{"compound": "amorphous ternary oxide containing gallium and zinc in a mole ratio of 2 to 1", "system": "O atom (bonded to 2 Ga and 1 Zn at 1.84 to 2.03 Å), sample 8, generated by quenching, no defect introduced", "method": "DFT (r2SCAN)", "remark": "such values missed their lab check; a learned potential made the glass", "quadrupole coupling C_Q of ¹⁷O [MHz]": 5.42, "field-gradient asymmetry η": 0.75}
{"compound": "reaction Ru(cymene)(chd)* → Ru(cymene)* + chd* on Ru(10-11)", "system": "chd: 1,3-cyclohexadiene, cymene: p-cymene", "method": "r2SCAN+rVV10//rev-vdW-DF2", "remark": "this method puts whole depositions too far uphill", "reaction energy (each species adsorbed separately) [eV]": -3.55}
{"compound": "monoclinic (P21/c) Hf0.5Zr0.5O2 with Zn on 3.12% of the cation sites and compensating vacancies on 1.56% of the O sites", "system": "clamped to the polar phase's (111) plane at +2% biaxial strain, in its own lowest orientation, one quasi-random Zr16Hf15ZnO63 cell", "method": "r2SCAN+rVV10", "remark": "not checked against measurements", "computed band gap (counting any defect levels) [eV]": 4.0}
{"compound": "uncovered (110) face of molybdenum", "system": "band of the symmetric C-H stretch of CH3 bonded to C (2 modes per cell) at the reacting site after the step Ru(dmbd)(CO)3 → Ru(dmbd)(CO)2* + CO* (dmbd = 2,3-dimethylbutadiene), computational cell 1.1 nm² in area", "method": "rev-vdW-DF2", "remark": "not checked against measurements; the product may have lower forms", "infrared intensity (per cell, field normal to the surface) [km/mol]": 11}
{"compound": "reaction Pt(CH3)3Cp(g) + 73/8 O2(g) → Pt(s) + 8 CO2(g) + 19/4 H2(g) + 9/4 H2O(g)", "method": "rev-vdW-DF2", "remark": "this method missed its lab check, putting depositions too far uphill", "electronic reaction energy [eV]": -37.74, "reaction free energy with each gas at 1 bar (200 °C) [eV]": -40.69, "reaction free energy with each gas at 1 bar (300 °C) [eV]": -41.19, "reaction free energy with each gas at 1 bar (400 °C) [eV]": -41.70}
{"compound": "amorphous SiO2 with 4.1 F per nm²", "system": "etch step (*O)SiF3 + HF(g) + H2O(g) → *OH + H2O(g) + SiF4(g) (HF breaking the last Si-O back bond, with H2O as the proton's relay; once the site has reacted with 2 HF), at the Si that starts bonded to F at 1.56, F at 1.57, F at 1.57 and O at 1.60 Å, whose 1.60 Å bond breaks, 1.45 nm² cell", "method": "r2SCAN+rVV10", "remark": "one patch of a glass that a learned potential made; one site of one small amorphous model; the saddle covers only part of the step; the saddle may be that of another motion; the surface is metastable, as it has a lower form", "change in the cell's outward dipole (at the transition state, from the surface before the step) [e Å]": 0.29}
{"compound": "α-GaN", "system": "defect pair of a Mn-on-Ga substitution and a B-on-Ga substitution (MnGa–BGa), charge +1, C1 symmetry, local vibrational mode: the 7th highest of 10, mostly of atoms other than the defect's B, in a phonon gap", "method": "DFT (r2SCAN)", "remark": "its lab check passed, but had no case like this", "harmonic wavenumber [cm-1]": 493, "harmonic wavenumber (¹⁰B in place of ¹¹B at the defect's B) [cm-1]": 494, "harmonic wavenumber (¹⁵N in place of ¹⁴N at a nearby N) [cm-1]": 487}
{"compound": "the reaction CoCl2* → CoCl* + Cl* on Si-terminated CoSi2(111) precovered with 16.1 Si per nm²", "system": "1.12 nm² cell", "method": "RPBE//rev-vdW-DF2", "remark": "it may split as it lands", "activation barrier from the adsorbed reactant [eV]": 0.79}
{"compound": "decomposition of adsorbed CH2CCHC to adsorbed CH2C and adsorbed CHC on Ir(111) with 3.9 preadsorbed O atoms per nm²", "system": "slab area 1.03 × 10⁻¹⁴ cm² per cell", "method": "harmonic transition-state theory on rev-vdW-DF2", "remark": "this method missed its lab check on clean surfaces' barriers", "log10 of the forward rate constant in s⁻¹ (200 °C)": -0.9, "log10 of the forward rate constant in s⁻¹ (300 °C)": 1.7, "log10 of the forward rate constant in s⁻¹ (400 °C)": 3.5, "log10 of the backward rate constant in s⁻¹ (300 °C, per site at unit coverages)": 4.9}
{"compound": "amorphous ternary oxide containing indium and gallium in a mole ratio of 1 to 1", "system": "O atom (bonded to 2 In and 1 Ga; 3.75 Å from the defect) at an O vacancy (charge +2; the missing O was bonded to 3 In and 1 Ga; nearest metals In at 2.1 Å, Ga at 2.2 Å, In at 2.3 Å, In at 2.6 Å and Ga at 3.4 Å)", "method": "HSE06 on r2SCAN geometries", "remark": "such values missed their lab check; a learned potential made the glass", "quadrupole coupling C_Q of ¹⁷O [MHz]": 4.70}
{"compound": "Ru substituting for Si at the coincidence interface of C54 TiSi2(001) with Ti-terminated TiN(111)", "system": "one solute atom per 1.38 nm², matched at 7:19 surface cells, rotated by 4.2°, TiN strained by -3.1% and -3.6%, with a the shortest axis and c the longest", "method": "DFT (r2SCAN)", "remark": "not checked against measurements; an idealized interface, with no sites tried inside the TiN; may depend strongly on the coverage; the host has moments that may be an artifact; the interface was relaxed in a higher electronic state; the solute relaxes over 1 Å off that site", "segregation energy from a substitutional site in bulk TiSi2 (negative if bound) (most stable site) [eV]": -2.18}
{"compound": "hydroxylated (001) surface of monoclinic HfO2 with 7.6 bridging OH groups per nm²", "system": "band of the antisymmetric Si-C stretch of CH3 bonded to Si (mixed with the rock of CH3 bonded to Si; 2 modes per cell) at the reacting site after the step O-H* + SiMe3(NMe2) → O-SiMe3* + HNMe2, computational cell 1.1 nm² in area", "method": "r2SCAN+rVV10", "remark": "the product may have lower forms", "mean length of the stretching bonds [Å]": 1.869, "Cartesian force constant between the bond's two atoms (along the bond) [eV/Å²]": 14.7, "share of the named motion in the band [%]": 53}
{"compound": "amorphous ternary oxide containing gallium and zinc in a mole ratio of 5 to 1", "system": "O atom (bonded to 3 Ga at 1.87 to 1.95 Å) (the higher in coupling of 2 such), sample 3, generated by quenching, no defect introduced", "method": "HSE06 on r2SCAN geometries", "remark": "such values missed their lab check; a learned potential made the glass", "quadrupole coupling C_Q of ¹⁷O [MHz]": 4.94}
{"compound": "HfZrO4", "space_group": "#7", "system": "defect pair of a W-on-Hf substitution and a F-on-O substitution (WHf–FO), polar orthorhombic phase, Hf and Zr in alternate (001) planes, charge 0, spin 3/2, on the O site with 2 Hf and 1 Zr at a mean 2.11 Å, about C1 symmetry, nucleus: F with 1 W at 2.20 Å, 1 Zr at 2.28 Å, 1 Hf at 2.32 Å and 1 O at 2.52 Å, part of the defect, 2.2 Å from the atom with the most spin", "method": "r2SCAN on HSE06 geometries", "net spin on the atom (in its Voronoi cell) [electrons]": 0.074}
{"compound": "amorphous indium gallium zinc oxide with an atomic ratio of In:Ga:Zn = 3:2:1", "system": "O atom (neighbours Ga at 1.92 Å (which has 4 O), Ga at 1.96 Å (4 O), Ga at 1.97 Å (4 O), In at 2.45 Å (6 O); 2.22 Å from the defect) at an O vacancy (charge +2; the missing O was bonded to 1 In and 2 Ga; nearest metals Ga at 1.9 Å, Ga at 2.1 Å, In at 2.1 Å, In at 3.3 Å and Ga at 3.5 Å)", "method": "HSE06 on r2SCAN geometries", "remark": "such values missed their lab check; a learned potential made the glass; includes a lasting rearrangement of the glass", "quadrupole coupling C_Q of ¹⁷O [MHz]": 3.03, "field-gradient asymmetry η": 0.15}
{"compound": "amorphous ternary oxide containing gallium and zinc in a mole ratio of 1 to 1", "system": "O atom (bonded to 1 Ga and 3 Zn; 3.43 Å from the defect) at interstitial H (charge -1; as H on metal; nearest metals Zn at 1.7 Å, Zn at 1.8 Å, Ga at 3.0 Å, Ga at 3.1 Å and Ga at 3.1 Å)", "method": "DFT (r2SCAN)", "remark": "such values missed their lab check; a learned potential made the glass; usually not the lowest form at this charge; the sign means little, as η is near 1", "quadrupole coupling C_Q of ¹⁷O [MHz]": 4.10, "field-gradient asymmetry η": 0.98}
{"compound": "monoclinic ZrO2", "space_group": "#14", "system": "defect pair of an interstitial H atom and a Cl-on-O substitution (H_i–Cl_O), charge +1, spin 1/2, on the O site with 3 Zr at a mean 2.09 Å, about C1 symmetry, nucleus: Zr with 6 O at 2.11 to 2.27 Å and 1 Cl at 2.44 Å, with the most spin", "method": "PBEsol on HSE06 geometries", "remark": "not checked against measurements; this charge is never the stable one", "quadrupole coupling eQVzz/h of ⁹¹Zr [MHz]": -33.6}
{"compound": "reaction Ti(HN(CH3)2)CpN* → TiCpN* + HN(CH3)2* on N/Ti-terminated TiN(100)", "method": "rev-vdW-DF2", "remark": "this method puts whole depositions too far uphill", "reaction energy (each species adsorbed separately) [eV]": 0.10}
{"compound": "first transition state of Si-O bond breaking in the aqueous etching of SiO2 by HF (modeled with the Si(OH)3-OSi(OH)3 cluster)", "system": "4 further explicit waters, etchant at 1 mol/L, associative path; at this point: Si-F forms", "method": "B3LYP-D4/C-PCM", "Si-O distance (bond to the leaving group) [Å]": 1.628, "magnitude of the imaginary frequency [cm-1]": 194, "Si-F distance (forming bond) [Å]": 2.274, "angle between the forming bond and the bond to the leaving group [degrees]": 85}
{"compound": "P substituting for the Si of a Si dangling bond with three N back-bonds near the interface of Si3N4 on the polar faces of Al0.25Ga0.75N", "system": "a-Si3N4/Al0.25Ga0.75N(000-1) N-face, interface 2, 5.1 Å into the a-Si3N4", "method": "DFT (r2SCAN)", "remark": "one site in one model; a metastable level in HSE06; the glass itself may hold the carrier; the defect moves or rebonds away from this site; a nearby site is lower; a lower state of another sort isn't counted; the same calculation in HSE06 missed its lab check", "transition level above valence band of Al0.25Ga0.75N (+2/+1) [eV]": 0.83}
{"compound": "hexagonal La2O3", "space_group": "P-3m1", "system": "Al on La's site next to a vacancy of O, charge +2, on the O site with 6 La at 2.73 Å and the O site with 4 La at 2.37 to 2.45 Å", "method": "DFT (r2SCAN)", "remark": "such values missed their lab check, which had only other elements", "initial-state La 3d binding-energy shift from the perfect crystal (one atom 4.8 Å from the defect's centre) [eV]": 0.21, "initial-state La 3d binding-energy shift from the perfect crystal (one atom 5.2 Å from the defect's centre) [eV]": 0.35, "initial-state La 3d binding-energy shift from the perfect crystal (one atom 5.4 Å from the defect's centre) [eV]": 0.44, "initial-state La 3d binding-energy shift from the perfect crystal (one atom 5.6 Å from the defect's centre) [eV]": 0.38}
{"compound": "MgZn3Se4", "space_group": "#215", "system": "Mo-on-Mg substitution (MoMg), ordered alloy", "method": "hybrid DFT (HSE06)", "remark": "less sure for a partly filled d or f shell; the host's gap may be too narrow", "transition level above valence band (+2/+1) [eV]": 1.02, "transition level below conduction band (+2/+1) [eV]": 1.62, "transition level above valence band (+1/0) [eV]": 1.64, "transition level below conduction band (+1/0) [eV]": 1.00}
{"compound": "interstitial-type O defect near the boundary of non-crystalline Al2O3 on non-crystalline InGaZn4O7", "system": "on the a-Al2O3 side, 0.1 Å from interface 1, bonds: 2 O at charge +2, 2 Al and 3 Zn at charge -2", "method": "hybrid DFT (HSE06)", "remark": "one site in one model; shallow levels aren't counted; includes a wider rearrangement of the stack; the defect moves or rebonds away from this site", "stable charge with the Fermi level at the VBM of amorphous InGaZn4O7 [e]": 2, "stable charge with the Fermi level at the CBM of amorphous InGaZn4O7 [e]": -2}
{"compound": "interstitial H near the interface of Al2O3 on cation-terminated In0.5Ga0.5As(001)", "system": "4.4 Å into the amorphous Al2O3 from interface 1, the upper cation-terminated (001) face of In0.5Ga0.5As against Al2O3, bonded to 1 O at charge +1, bonded to 1 Al at charge -1", "method": "hybrid DFT (HSE06)", "remark": "one site in one model; one charge is only metastable; not converged with the cell's size; its depth differs with its charge; this method missed its lab check; includes rebonding", "mass-weighted displacement ΔQ between the charge states (+1/-1) [amu^½ Å]": 14.7}